We ran r²SCAN on olivine-type CaYGaO4 (Pnma) and found that its calculated density is 4.43 g/cm³, its energy relative to the most stable decomposition products is -17 meV/atom and its E_coh is 6.00 eV/atom.
We ran r²SCAN on Y₁₁Ir₄Tl₉ (Cmmm) and found that its formation energy per atom is -0.63 eV/atom.
We ran HSE on CuMg2InS4 (I-42m) and found that its calculated direct gap Eg^dir is 2.44 eV.
When Bi₂Ge₂S₅ (P3̄m1) is calculated with vdW-DF-cx, the mean atomic volume is 22.9 Å³/atom.
When InAsS (Pnma) is calculated with HSE, the calculated bandgap is 1.57 eV.
When HfVGa (I4/mmm) is calculated with r2SCAN+rVV10, the maximum magnetic moment on an individual atom is 1.14 μB, the μ0M is 0.00 T, the Fermi-level spin polarization magnitude is 0.00 % and the energy by which FM order is favored over the best competing order is -37 meV per magnetic atom.
We ran r2SCAN+rVV10 on Sc6GaTe3S2 (C2/m) and found that its formation energy per atom is -1.50 eV/atom.
When ErBiO3 (Ibca) is calculated with r2SCAN+rVV10 (remark: 4f moments left out), the magnetization M is 0.00 Bohr magnetons per atom.
When chalcopyrite CuAlSe₂ (I4̄2d) is calculated with r2SCAN+rVV10, the calculated density is 4.83 g/cm³, the energy relative to the most stable decomposition products is -35 meV/atom and the E_coh is 4.05 eV/atom. In experiments on CuAlSe2 (I-42d), the density is 4.7 g/cm³ (chalcopyrite).
We ran r2SCAN+rVV10 on Sc2Rh6B (Fm-3m) and found that its modulus of rigidity is 104 GPa and its Young's modulus E is 270 GPa.
When Sb on Sn's site in Cd2SnSiP4 (I-4) is calculated with r2SCAN, against HSE06's band edges, the donor ionization energy ΔED from the conduction band edge is 0.56 eV, the energy of the defect's acceptor level (E_VBM = 0) is 1.78 eV and the deepest defect level measured from the nearest band edge is 0.56 eV.
We ran r²SCAN on a dilute Ag solute in Cr3Si4 (I4/mmm) and found that its enthalpy of solution of Ag substituting for Si is 2.94 eV, its E_sol(Ag_Si) at the solubility limit is 2.94 eV and its Ag_Si defect relaxation volume ΔV_rel is 6.3 Å3.
We ran derived from HSE06, and from the study of self-trapping (r2SCAN, with the carrier's self-interaction removed), with any spin-orbit correction on ordered MgGe₀.₅Si₀.₅N₂ (I4̄) and found that its calculated Eg (incl. any SOC shift) − STH level depth is 3.95 eV.
When Nowotny–Juza LiZnP is calculated with HSE, the calculated bandgap is 1.89 eV. In the lab, it shows a band gap of 2.04 eV (direct).
When the (001) Ba₂MgAl₇ surface (C222) is calculated with r2SCAN+rVV10, the work function Φ is 3.52 eV.
We ran r2SCAN+rVV10 on ordered Mg₀.₂Zn₀.₈Se (P3m1) and found that its mean atomic volume is 23.1 Å³/atom.